r²SCAN run on O5 Pb1 Si2 (#62) finished: enthalpy of formation = -2.6 eV atom⁻¹
r²SCAN run on Ge1 O6 Ta2 (#9) finished: volume = 13 Å³/atom
RPBE run on (1 1 1)-oriented τ-boride Hf2Co21B6 surface finished: adsorption energy of atomic oxygen at the GGA-RPBE level = -0.50 eV, adsorption energy of atomic carbon at the GGA-RPBE level = 1.86 eV, carbon adsorption energy minus oxygen adsorption energy calculated with the RPBE functional = 2.37 eV
r2SCAN+rVV10 run on Li2Cr2O7 (C2/c) finished: net magnetization = 0.0 μ_B/atom